First-principles data

[r2SCAN+rVV10] TlAgHgTeSe in Pnma, orthorhombic: density = 8.46 g/cm³, energy above competing phases = 38 meV/atom, cohesive energy = 2.51 eV/atom
[r²SCAN] K2Mo3O10 in C2/c: density = 3.58 g/cm³, energy above competing phases = -2 meV/atom, cohesive energy = 5.34 eV/atom [measured: density 3.6 g/cm³ (single crystal, experimental density, direct density measurement)]
[r2SCAN+U] MnCrO2(OH)2 in Fdd2, orthorhombic: density = 4.44 g/cm³
[r²SCAN] LiSn2N3 in Cmc2_1, orthorhombic: density = 5.62 g/cm³, cohesive energy = 3.87 eV/atom
[r²SCAN] alpha-hexacelsian (barium aluminosilicate): density = 3.28 g/cm³, energy above competing phases = -47 meV/atom, cohesive energy = 6.45 eV/atom [measured: BaAl2Si2O8 (celsian, C2/c): density 3.37 g/cm³ (given as specific gravity)]
[GGA-PBE] LiTi2S4 in Fd-3m: density = 2.92 g/cm³, energy above competing phases = 42 meV/atom, cohesive energy = 4.86 eV/atom, states at Fermi level = 0.53 per eV per atom
[r2SCAN+rVV10] YAuS2 in R-3m, rhombohedral: density = 7.01 g/cm³, energy above competing phases = 285 meV/atom, cohesive energy = 4.83 eV/atom
[r2SCAN+U] V5O8 in P-1: density = 4.78 g/cm³, energy above competing phases = 17 meV/atom
[r2SCAN+U] CsCrF4 in P-62m: density = 4.18 g/cm³, energy above competing phases = -23 meV/atom
[r²SCAN] Ru2NbAl in Fm-3m: density = 9.18 g/cm³, cohesive energy = 6.40 eV/atom, states at Fermi level = 0.04 per eV per atom
[r²SCAN] Fe2Co4NiCu in I4/mmm, tetragonal: density = 8.74 g/cm³, cohesive energy = 4.58 eV/atom, states at Fermi level = 0.733 per eV per atom
[r2SCAN+rVV10] Na3AgS2 in Ibam, orthorhombic: density = 2.94 g/cm³, energy above competing phases = -13 meV/atom, cohesive energy = 3.13 eV/atom
[r2SCAN+rVV10] Rb2AuI7 in I4/mmm, tetragonal: density = 4.60 g/cm³, energy above competing phases = 54 meV/atom, cohesive energy = 2.25 eV/atom
[r²SCAN] BaAg2SiS4 in I222, orthorhombic: density = 4.56 g/cm³, energy above competing phases = -30 meV/atom, cohesive energy = 4.09 eV/atom
[r²SCAN] CaThF6 in Cmmm, orthorhombic: density = 6.32 g/cm³, energy above competing phases = 5 meV/atom, cohesive energy = 6.04 eV/atom
[r²SCAN] CaIr4Ge4 in I422, tetragonal: density = 10.91 g/cm³, energy above competing phases = 271 meV/atom, cohesive energy = 5.41 eV/atom, states at Fermi level = 0.55 per eV per atom
[r²SCAN] NdNi2Si2 in I4/mmm, tetragonal: density = 6.76 g/cm³, states at Fermi level = 0.607 per eV per atom
[GGA-PBEsol] CsPbPS4 in Pnma, orthorhombic: density = 4.30 g/cm³
[r2SCAN+D4] As4O4F12 in P-1, triclinic: density = 3.71 g/cm³
[r²SCAN] ScNbN2 in R-3m, rhombohedral: density = 6.32 g/cm³, cohesive energy = 6.74 eV/atom, states at Fermi level = 0.361 per eV per atom
[GGA-PBE] Sc2PtCu in Fm-3m, cubic: density = 8.21 g/cm³, energy above competing phases = -29 meV/atom, cohesive energy = 5.12 eV/atom, states at Fermi level = 0.66 per eV per atom
[r²SCAN] ThCr2Si2-type SrCo2Si2: density = 5.26 g/cm³, energy above competing phases = -10 meV/atom, cohesive energy = 4.57 eV/atom, states at Fermi level = 0.31 per eV per atom
[r2SCAN+U] spinel cobalt rhodite: density = 7.04 g/cm³, energy above competing phases = -48 meV/atom
[r2SCAN+U] MnV6O7 in R-3, rhombohedral: density = 5.52 g/cm³, energy above competing phases = 25 meV/atom
[r²SCAN] half-Heusler titanium nickel tin: density = 7.27 g/cm³, energy above competing phases = -144 meV/atom, cohesive energy = 4.78 eV/atom [measured: density 7.14 g/cm³ (AgAsMg type, powder, X-ray density)]
[r²SCAN] BaTiN2 in P4/nmm, tetragonal: density = 5.55 g/cm³, energy above competing phases = -128 meV/atom, cohesive energy = 5.60 eV/atom
[r²SCAN] Mn5Co2GaC in I4mm: density = 7.07 g/cm³, cohesive energy = 4.16 eV/atom, states at Fermi level = 0.337 per eV per atom
[r²SCAN] NaCuZnTe2 in R3m, rhombohedral: density = 5.31 g/cm³, energy above competing phases = 76 meV/atom, cohesive energy = 2.72 eV/atom
[r²SCAN] CsMn2Sb2 in Pmmn: density = 5.01 g/cm³, energy above competing phases = -3 meV/atom, cohesive energy = 2.86 eV/atom, states at Fermi level = 0.20 per eV per atom
[r2SCAN+rVV10] Ba4Al10Sn13 in I-43m: density = 5.00 g/cm³, energy above competing phases = 35 meV/atom, cohesive energy = 3.67 eV/atom, states at Fermi level = 0.53 per eV per atom
[r²SCAN] CsPb3O6 in C2/m, monoclinic, without spin polarization: density = 6.73 g/cm³, cohesive energy = 3.66 eV/atom, states at Fermi level = 0.14 per eV per atom
[r2SCAN+rVV10] NaMg2PCl2 in R-3m, rhombohedral: density = 2.08 g/cm³, cohesive energy = 3.41 eV/atom